{"compound": "BaCu2As2", "space_group": "No. 139", "method": "DFT (r2SCAN)", "plasma energy (minimum over polarisation directions) [eV]": 3.37, "solar absorptivity of a planar surface [%]": 49, "plasmonic quality factor −ε1/ε2 at 555 nm": 0.00, "optical reflectivity at a wavelength of 555 nm [%]": 32, "T_vis (daylight, 10 nm thick film) [%]": 62, "difference in %R between polarizations (λ = 555 nm) [points]": 13}
{"compound": "RaIrSb", "space_group": "No. 198", "system": "wavelength: 633, thickness: 10", "method": "DFT (r2SCAN)", "plasma energy (minimum over polarisation directions) [eV]": 2.32, "optical reflectivity at a wavelength of 633 nm [%]": 42, "plasmonic quality factor −ε1/ε2 at 633 nm": 0.00, "CIE 1976 lightness (L*)": 76, "CIELAB red–green component": -7, "color coordinate b*": 2}
{"compound": "K2MgPd2", "space_group": "No. 129", "method": "DFT (r2SCAN)", "plasma energy (minimum over polarisation directions) [eV]": 2.97, "solar absorptivity of a planar surface [%]": 40, "plasmonic quality factor −ε1/ε2 at 633 nm": 0.61, "optical reflectivity at a wavelength of 633 nm [%]": 51, "T_vis (daylight, 10 nm thick film) [%]": 67, "difference in %R between polarizations (λ = 633 nm) [points]": 27}
{"compound": "KBaGe6", "space_group": "No. 187", "system": "wavelength: 633, thickness: 10", "method": "r2SCAN+rVV10", "plasma energy (minimum over polarisation directions) [eV]": 1.92, "intermediate-to-maximum principal plasma frequency ratio": 0.20, "optical reflectivity at a wavelength of 633 nm [%]": 48, "plasmonic quality factor −ε1/ε2 at 633 nm": 0.00, "CIE 1976 lightness (L*)": 74, "CIELAB red–green component": 3}
{"compound": "CuSe", "space_group": "No. 129", "system": "wavelength: 633, thickness: 10", "method": "DFT (r2SCAN)", "plasma energy (minimum over polarisation directions) [eV]": 3.78, "intermediate-to-maximum principal plasma frequency ratio": 1, "optical transmission window width above the lowest-energy plasmon [eV]": 0.09, "optical reflectivity at a wavelength of 633 nm [%]": 73, "plasmonic quality factor −ε1/ε2 at 633 nm": 2.59, "CIE 1976 lightness (L*)": 58}
{"compound": "Mg4Pt4Ga", "space_group": "No. 139", "system": "wavelength: 633, thickness: 10", "method": "DFT (PBE)", "plasma energy (minimum over polarisation directions) [eV]": 3.73, "optical reflectivity at a wavelength of 633 nm [%]": 66, "plasmonic quality factor −ε1/ε2 at 633 nm": 0.70, "CIE 1976 lightness (L*)": 81, "CIELAB red–green component": 2, "color coordinate b*": 6}
{"compound": "RePt6Cu2", "space_group": "No. 164", "system": "wavelength: 633, thickness: 10", "method": "DFT (PBEsol)", "plasma energy (minimum over polarisation directions) [eV]": 3.66, "optical reflectivity at a wavelength of 633 nm [%]": 71, "plasmonic quality factor −ε1/ε2 at 633 nm": 0.67, "CIE 1976 lightness (L*)": 86, "CIELAB red–green component": 0.00, "color coordinate b*": 2}
{"compound": "NaCu2S2", "space_group": "No. 58", "method": "DFT (r2SCAN)", "plasma energy (minimum over polarisation directions) [eV]": 1.15, "solar absorptivity of a planar surface [%]": 63, "intermediate-to-maximum principal plasma frequency ratio": 0.77}
{"compound": "BaMg2IrH8", "space_group": "No. 166", "method": "r2SCAN+rVV10", "plasma energy (minimum over polarisation directions) [eV]": 2.75, "solar absorptivity of a planar surface [%]": 67, "plasmonic quality factor −ε1/ε2 at 633 nm": 0.56, "optical reflectivity at a wavelength of 633 nm [%]": 41, "T_vis (daylight, 10 nm thick film) [%]": 85, "difference in %R between polarizations (λ = 633 nm) [points]": 45}
{"compound": "BaMg2PdH8", "space_group": "No. 164", "method": "r2SCAN+rVV10", "plasma energy (minimum over polarisation directions) [eV]": 1.85, "solar absorptivity of a planar surface [%]": 56, "plasmonic quality factor −ε1/ε2 at 633 nm": 0.00, "optical reflectivity at a wavelength of 633 nm [%]": 39, "T_vis (daylight, 10 nm thick film) [%]": 55, "difference in %R between polarizations (λ = 633 nm) [points]": 7}
{"compound": "TlCu2S2", "space_group": "I4/mmm", "method": "r2SCAN+rVV10", "plasma energy (minimum over polarisation directions) [eV]": 1.95, "solar absorptivity of a planar surface [%]": 64, "plasmonic quality factor −ε1/ε2 at 633 nm": 0.00, "optical reflectivity at a wavelength of 633 nm [%]": 26}
{"compound": "PdPt2Ga6", "space_group": "No. 164", "system": "wavelength: 633, thickness: 10", "method": "DFT (PBEsol)", "plasma energy (minimum over polarisation directions) [eV]": 7.45, "optical reflectivity at a wavelength of 633 nm [%]": 77, "plasmonic quality factor −ε1/ε2 at 633 nm": 1.70, "CIE 1976 lightness (L*)": 84, "CIELAB red–green component": 5, "color coordinate b*": 22}
{"compound": "RbZn2Bi2", "space_group": "No. 139", "method": "r2SCAN+rVV10", "plasma energy (minimum over polarisation directions) [eV]": 0.68, "solar absorptivity of a planar surface [%]": 55, "plasmonic quality factor −ε1/ε2 at 1550 nm": 3.16, "optical reflectivity at a wavelength of 1550 nm [%]": 74, "difference in %R between polarizations (λ = 1550 nm) [points]": 60}
{"compound": "Sc2TcAu", "space_group": "No. 225", "system": "wavelength: 633, thickness: 10", "method": "DFT (r2SCAN)", "plasma energy (minimum over polarisation directions) [eV]": 4.12, "optical reflectivity at a wavelength of 633 nm [%]": 51, "plasmonic quality factor −ε1/ε2 at 633 nm": 0.07, "CIE 1976 lightness (L*)": 76, "CIELAB red–green component": 0.00, "color coordinate b*": 3}
{"compound": "BaAcTe2", "space_group": "P63/mmc", "system": "wavelength: 633, thickness: 200", "method": "DFT (PBEsol)", "plasma energy (minimum over polarisation directions) [eV]": 3.07, "optical reflectivity at a wavelength of 633 nm [%]": 13, "plasmonic quality factor −ε1/ε2 at 633 nm": 0.00, "CIE 1976 lightness (L*)": 50, "CIELAB red–green component": -3, "color coordinate b*": -16}
{"compound": "PbMo2O6", "space_group": "P4/mmm", "method": "DFT (r2SCAN)", "plasma energy (minimum over polarisation directions) [eV]": 2.11, "solar absorptivity of a planar surface [%]": 49, "plasmonic quality factor −ε1/ε2 at 633 nm": 0.48, "optical reflectivity at a wavelength of 633 nm [%]": 23, "T_vis (daylight, 10 nm thick film) [%]": 89, "difference in %R between polarizations (λ = 633 nm) [points]": 40}